Simulation summary

| formula | space group | theory | remark | cell volume per atom [Å³ per atom] |
|---|---|---|---|---|
| Ga2LuAlO6 | R3 | PBEsol | - | 10.1 |
| cadmium indium selenide | I-42m | MACE-MPA-0 (machine-learned potential) | - | 30.6 |
| Cd3MgZn2O6 | P31m | r2SCAN | - | 13.9 |
| GeSiO4 | P63mc | PBEsol | doubtful | 18.9 |